First-principles data

Formula & Method & Remark & Thermochemical threshold at 0 K [eV] \\
\hline
gas-phase ion-pair formation e⁻ + RhCp(C2H4)2 → Rh(C2H4)2⁺ + Cp⁻ + e⁻ & r2SCAN-D4//ωB97X-D3(BJ) & not checked against measurements; a ground state's spin is unsure & 8.55 \\
gas-phase dissociative electron attachment e⁻ + GeH2Me → GeH2 + CH3⁻ & B2GP-PLYP-D3(BJ)//ωB97X-D3(BJ) & not checked against measurements & 2.20 \\
gas-phase dissociative ionization e⁻ + CrO2H(OiPr) → Cr(O)H(OiPr) + O⁺ + 2 e⁻ & PBE0-D3(BJ)//ωB97X-D3(BJ) & not checked against measurements; the double hybrid and the other functionals disagree & 18.19 \\
gas-phase ion-pair formation e⁻ + TiCl(OEt) → Ti(OEt)⁺ + Cl⁻ + e⁻ & r2SCAN-D4//ωB97X-D3(BJ) & not checked against measurements & 7.69 \\
the gas-phase dissociative ionization e⁻ + SbCl3(NH3) → SbCl3 + NH3⁺ + 2 e⁻ & r2SCAN-D4//ωB97X-D3(BJ) & not checked against measurements & 10.36 \\
the gas-phase dissociative ionization e⁻ + SiH2(NSi2H6) → SiH(NSi2H6)⁺ + H + 2 e⁻ & CCSD(T)//ωB97X-D3(BJ) & not checked against measurements & 10.47 \\
process e⁻ + ZrCl$_{3}$(O$_{2}$CH) → ZrCl$_{3}$⁻ + O$_{2}$CH (DEA, gas phase) & ωB97M-V//ωB97X-D3(BJ) & not checked against measurements; a ground state's spin is unsure & 3.87 \\
the gas-phase dissociative ionization e⁻ + Si(CH2SiMe3)F3 → Si(CH2SiMe3)F2⁺ (rearranged) + F + 2 e⁻ & PBE0-D3(BJ)//ωB97X-D3(BJ) & not checked against measurements & 12.35 \\